Calculated properties

We ran phonons alone in r2SCAN, at 300 K on LiOs2Be7Si2 [#156] and found that its mean free path of conduction electrons at 300 K with the r2SCAN meta-GGA is 4.4 nm.
We ran the Bethe-Salpeter equation (on r2SCAN's bands) on CeTiO4 [I41/amd] and found that its BSE binding energy of the lowest singlet exciton is 0.639 eV, its energy of the first bright exciton relative to the lowest singlet exciton is 8 meV, its total oscillator strength of the first bright excitonic transition is 1.63 per nm³, its polarization-maximized oscillator strength of the lowest bright excitonic transition is 2.4 per nm³ and its singlet–triplet energy gap ΔEST is 44.1 meV.
We ran r²SCAN on BaPtBi [P63/mmc] and found that its heat of formation is -0.9 eV per atom.
When InSbS2 [#7] is calculated with r²SCAN, the ε∞ is 11.54, the minimum optical phonon frequency at q = 0 is 42 cm^-1, the ω_max(Γ) with LO–TO splitting is 359 cm^-1 and the mean polar phonon frequency is 66 cm^-1.
We ran a learned potential, harmonic, on a structure that the potential relaxed and DFT didn't on Na3VO4 [Pnma] and found that its frequency of the softest zone-centre optic mode with a machine-learning interatomic potential (negative when imaginary) is 36 cm^-1, its maximum phonon frequency at Γ from a machine-learned interatomic potential (no NAC) is 902 cm^-1, its lowest cell-doubling zone-boundary phonon frequency (MLIP, imaginary modes shown as negative) is 26 cm^-1, its most negative phonon frequency (MLIP, 0 if no imaginary modes) is 0 cm^-1, its maximum phonon frequency (machine-learning potential) is 914 cm^-1 and its ⟨ωph⟩ (ML potential) is 338 cm^-1.
We ran r²SCAN on PaRu3C [Pm-3m] and found that its average volume per atom is 14 A^3/atom.
When CaLa3 [#221] is calculated with r2SCAN+rVV10, the density is 5.07 g/cm3, the atomisation energy per atom is 3.63 eV per atom and the DOS(EF) is 1.587 per eV per atom.
We ran r2SCAN+rVV10 on Na2CoTe2F [#164] and found that its density is 5.31 g/cm3, its ΔE vs. competing phases is 130 meV per atom, its atomisation energy per atom is 3.41 eV per atom and its DOS(EF) is 0.17 per eV per atom.
We ran HSE06+D3 on HgHSO4 [#14] and found that its average volume per atom is 14 A^3/atom.
We ran r²SCAN on CsPbPO4 [#62] and found that its density is 5.63 g/cm3, its ΔE vs. competing phases is -38 meV per atom and its atomisation energy per atom is 4.82 eV per atom.
We ran HSE06+TS on ZrTe5 [Cmcm] (scheme: MBD-FI, parts: layers) and found that its HSE06+TS exfoliation energy is 18.7 meV/Å².
We ran r2SCAN+rVV10, averaged at 300 K on Rb2AuSb [#63] and found that its average effective mass of holes is 2.15 m₀.
When Sc3Be8P8 [#12] is calculated with r²SCAN, the density is 2.69 g/cm3, the ΔE vs. competing phases is 7 meV per atom, the atomisation energy per atom is 4.43 eV per atom and the DOS(EF) is 0.24 per eV per atom.
We ran r²SCAN on ScZr2Sn [#123] (remark: the magnetic order is undecided) and found that its net spin moment is 0.0 μB/atom.
When Sc3Mg2In [#164] is calculated with r²SCAN, the α²F-weighted log-average phonon energy from r2SCAN is 16.8 meV and the λ⟨ω²⟩ (r2SCAN) is 95 meV².
When Zr2HIBr5 [#8] is calculated with optB86b-vdW, the theoretical min. direct gap is 0.61 eV.
We ran vdW-DF3-opt2 on Hg2PO3F [#8] and found that its heat of formation is -1.5 eV per atom.
When ScCuSiH [#187] is calculated with PBEsol, the heat of formation is -0.5 eV per atom.
We ran time-dependent LDA on Mo11Rh [#71] and found that its position of the main maximum of −Im(1/ε) in TD-DFT is 24.9 eV.
When Ag2BiI5 [#87] is calculated with r2SCAN+rVV10, the effective hole mass mh* along the direction of largest mass is 1.22 m₀, the splitting between the top two valence bands at the VBM is 0.43 eV, the smallest splitting between the lowest and next conduction bands near the conduction band minimum is 1.42 eV and the closest approach in energy of the top valence band to the next lower band around the VBM is 0.24 eV.
We ran PBEsol on LaNiAl4 [#63] (compare: mixture) and found that its volume V from the PBE functional revised for solids (PBEsol) is 18.03 A^3/atom and its energy of formation ΔEf (GGA-PBEsol) is -0.540 eV per atom.
We ran r²SCAN on Sr2LuTaO6 [P21/c] and found that its density is 7.56 g/cm3, its ΔE vs. competing phases is -59 meV per atom and its atomisation energy per atom is 6.77 eV per atom.
We ran r²SCAN on ScZrCuZn [#216] and found that its density is 6.18 g/cm3, its ΔE vs. competing phases is 54 meV per atom, its atomisation energy per atom is 4.01 eV per atom and its DOS(EF) is 0.70 per eV per atom.
We ran r²SCAN on 1T-NbSe2 and found that its width of the hyperbolic energy window is 0.28 eV, its chroma in the L*a*b* color space is 17, its color coordinate L* is 61, its a* (CIE 1976 L*a*b*) is 12, its b* value is 12 and its minimum principal-axis plasma energy ħω_p,min is 2.04 eV.